Sc3PS2 (P-3m1, #164)
functional: r2SCAN meta-GGA
N(E_F): 0.44 per eV per atom